With r2SCAN meta-GGA, we obtain for SrIr₂In₂ (I4/mmm, no. 139) a density of states within about 0.2 eV of the Fermi level of 0.430 states/eV per atom, a shear modulus (Hill average) of 33.44 GPa, a Young's modulus (Hill average) of 90.91 GPa, an elastic constant C11 of 151.8 GPa, an elastic constant C12 of 63.12 GPa and an elastic constant C13 of 95.05 GPa.
Calculations on MgCd₂HgSe₄ (Pmm2, no. 25) with PET-OMAD-S+D3(BJ) (machine-learned potential) (remark: without LO-TO splitting) yield a highest zone-center phonon of 293 cm⁻¹.
Calculations on RuCuZn₂ (Fm3̄m, no. 225) with r2SCAN meta-GGA yield a volume of 13 Å³ per atom.
With HISS+SOC, we obtain for GaAl3N3As (P3m1) (on the lattice of GaAl3N3Sb) a density of states within about 0.2 eV of the Fermi level of 0.078 states/eV per atom.
With DFT (PBEsol), we obtain for Ga₂AlB₃N₂Sb₄ (Cm, no. 8) (on the lattice of Ga2AlB3N2As4) a mean distance to the nearest neighbour of 1.961 Å and a mean distance from the Sb site to its first shell of neighbours of 2.346 Å.
With HISS, we obtain for MgMnPt₄Au₂N₂ (I4/mmm, no. 139) (remark: not the ground state) a density of states within about 0.2 eV of the Fermi level of 0.190 states/eV per atom, a spin polarisation near the Fermi level of 0.16 % and a largest spin moment on one atom of 3.704 μB.
Calculations on TiMo₅ (P1̄, no. 2) with SOGGA yield a density of states within about 0.4 eV of the Fermi level of 0.596 states/eV per atom.
Calculations on TiSi₄C₅ (I4̄, no. 82) (+1.2% biaxial strain in the (001) plane) with DFT (PBEsol) yield a volume of 11 Å³ per atom.
With HSE06 hybrid DFT, we obtain for Cu2ZnSnS4 (Pmn21) a computed band gap of 1.3 eV.
With DFT (PBEsol), we obtain for Zr₅Ga (Cmmm, no. 65) (remark: without LO-TO splitting) a highest zone-center phonon of 190 cm⁻¹.
Calculations on Lu₄Ir₂AgAuC₂ (I4/mmm, no. 139) with HSE06 hybrid DFT yield a volume of 18 Å³ per atom.
Calculations on TiSiC₂ (P4̄m2, no. 115) with DFT (PBEsol) yield an elastic Debye temperature of 592.5 K.
Calculations on In₄AsP₂Te (Cmmm, no. 65) with rev-vdW-DF2 (remark: without LO-TO splitting) yield a highest zone-center phonon of 186 cm⁻¹.
Calculations on TiPd₂Zn (I4/mmm, no. 139) with DFT (PBEsol) yield a bulk modulus of 180 GPa.
Calculations on ScInN₂ (P2/m, no. 10) with SCAN yield an electron effective mass of 0.42 electron masses.
Calculations on Pt₂GeSi (Cm, no. 8) (on the lattice of Sn2GeSi) with rSCAN (remark: doubtful) yield a mean Fermi velocity of 7.211 10⁵ m/s.
With HSE06 hybrid DFT, we obtain for HgMg₃SeTe₃ (P3m1, no. 156) a volume of 32 Å³ per atom.
With r2SCAN meta-GGA, we obtain for CaPdAgGa (R3m, no. 160) a phonon-limited resistivity at 300 K of 18 μΩ cm.
With TASK, we obtain for VFeCoAl (F4̄3m, no. 216) (remark: doubtful) a density of states within about 0.2 eV of the Fermi level of 0.588 states/eV per atom, a mean Fermi velocity of 2.903 10⁵ m/s, a spin polarisation near the Fermi level of 6.12 % and a largest spin moment on one atom of 1.766 μB.
Calculations on Ti₃Mn₂Fe (P4/mmm, no. 123) (+3% biaxial strain in the (001) plane, other dimensions held) with DFT (PBEsol) yield a mean distance to the nearest neighbour of 2.592 Å, a shortest distance from Fe to its first shell of neighbours of 2.591 Å and a longest distance from Fe to its first shell of neighbours of 2.591 Å.
Calculations on WTaGeSi₃ (Cm, no. 8) with DFT (PBEsol) yield a volume of 14 Å³ per atom.
Calculations on Rb₄HgP₂ (R3̄m, no. 166) with PET-OMAD-S (machine-learned potential) yield a formation energy of -0.3 eV per atom.
Calculations on wurtzite MgSe (P63mc) with PET-OMAD-S+D3(BJ) (machine-learned potential) yield a volume of 25 Å³ per atom.
Calculations on InAl₂GaAs₂Sb₂ (Pm, no. 6) with MS0 yield a volume of 27 Å³ per atom.
Calculations on HfAg₂Zn (Fm3̄m, no. 225) with rVV10 yield a volume of 18 Å³ per atom.
With DFT (PBEsol), we obtain for Ge₃C (R3̄m, no. 166) a density of states within about 0.2 eV of the Fermi level of 0.129 states/eV per atom, a shear modulus (Hill average) of 57.46 GPa, a Young's modulus (Hill average) of 142.9 GPa, an elastic constant C11 of 160.3 GPa, an elastic constant C12 of 50.27 GPa and an elastic constant C13 of 48.90 GPa.
Calculations on Ti2NbB2 (P4/mbm) (on the lattice of Ti2VB2) with HSE06 hybrid DFT yield a density of states within about 0.2 eV of the Fermi level of 0.587 states/eV per atom.
Calculations on HfPbSi₂CGe₃ (Cm, no. 8) with DFT (PBEsol) yield a formation energy of 0.3 eV per atom.
With Stillinger-Weber (force field), we obtain for Zn₅Se₃Te₂ (R3m, no. 160) a bulk modulus of 78 GPa.
With HSE06 hybrid DFT, we obtain for CaLa2TiO6 (C2/m) a volume of 14 Å³ per atom.
With mBEEF, we obtain for La₃Lu₃Bi₂O₆ (Cm, no. 8) (remark: doubtful: it includes the strain energy of another functional's geometry) a formation energy of -2.9 eV per atom.
Calculations on CdZnS₂ (P3m1, no. 156) with HSE06 hybrid DFT yield a computed band gap of 2.4 eV.